Computed values

crystal  symmetry  case  theory  remark  result
InSn  P-6m2  (11-20) surface, 9.7 Å film  HSE06  -  work function 4.00 eV
ordered Cd₀.₆Hg₀.₄S₀.₄Te₀.₆  #160  (112̄0) surface plane, slab thickness = 4.4 Å  PET-OMat-S (machine-learned potential)  -  surface energy 0.11 J/m²
AgAlCdHgS₄  #40  -  PBE0  -  computed band gap 2.46 eV
Au₄Ti  #87  -  LDA (VWN)  doubtful: the average over energy may be far from the value at the Fermi level itself, and can even change the other way  density of states within about 0.2 eV of the Fermi level 0.717 states/eV per atom
ordered V₃W₀.₅Mo₀.₅  #123  Va_V× defect (site 2 of 3), cell size N_atoms = 32  PBEsol  -  density of states within about 0.4 eV of the Fermi level 1.330 states/eV per atom
ordered Sn₀.₆Si₀.₄  #8  v_Sn× defect (site 5 of 6), 30-atom supercell, Si-rich conditions  r2SCAN  -  formation energy 1.46 eV
Al₂Au₂Y  #139  (100) surface plane, slab thickness = 4.1 Å  r2SCAN  -  mean distance to the nearest neighbour 2.653 Å; distance between the film's outermost nuclei 2.387 Å; shortest distance between two atoms 2.558 Å
BaBiCdF  #129  -  HSE06  -  formation energy -1.87 eV per atom